[ωB97M-V//ωB97X-D3(BJ)] electron-attachment-induced dissociation of gaseous WF6·THF into WF5·THF and a free F⁻ ion, thf: tetrahydrofuran (remark: not checked against measurements): 0 K thermochemical limit for the reaction = 0.34 eV
[B2GP-PLYP-D3(BJ)//ωB97X-D3(BJ)] gas-phase dissociative electron attachment e⁻ + Sc(NH2)(OiPr)2 → Sc(NH2)(OiPr) + OiPr⁻ (remark: not checked against measurements): 0 K thermochemical limit for the reaction = 3.40 eV
[ωB97M-V//ωB97X-D3(BJ)] gas-phase dissociative ionization e⁻ + WCl5(NMe3) → WCl5 + NMe3⁺ + 2 e⁻ (remark: not checked against measurements): 0 K thermochemical limit for the reaction = 8.83 eV
[CCSD(T)//ωB97X-D3(BJ)] gas-phase dissociative electron attachment e⁻ + TiH(vinyl)3 → TiH(vinyl)2 + C2H3⁻ (remark: not checked against measurements; some of this molecule's thresholds have a large triples correction): 0 K thermochemical limit for the reaction = 2.31 eV
[r2SCAN-D4//ωB97X-D3(BJ)] gas-phase dissociative ionization e⁻ + ZrF(NMe2) → ZrF + NMe2⁺ (rearranged) + 2 e⁻ (remark: not checked against measurements; a ground state's spin is unsure): 0 K thermochemical limit for the reaction = 9.84 eV
[r2SCAN-D4//ωB97X-D3(BJ)] gas-phase ion-pair formation e⁻ + RhCp(vtms)(CO) → RhCp(CO)⁻ + SiMe3(vinyl)⁺ + e⁻, vtms: vinyltrimethylsilane (remark: not checked against measurements): 0 K thermochemical limit for the reaction = 9.35 eV
[CCSD(T)//ωB97X-D3(BJ)] gas-phase dissociative ionization e⁻ + Sc(NMe2)2(OH) → Sc(NMe2)(OH)⁺ + NMe2 + 2 e⁻ (remark: not checked against measurements): 0 K thermochemical limit for the reaction = 9.49 eV
[B2GP-PLYP-D3(BJ)//ωB97X-D3(BJ)] gas-phase ion-pair formation e⁻ + NiMe2(cod) → NiMe(cod)⁺ + CH3⁻ + e⁻, cod: 1,5-cyclooctadiene (remark: not checked against measurements; a ground state's spin is unsure): 0 K thermochemical limit for the reaction = 8.35 eV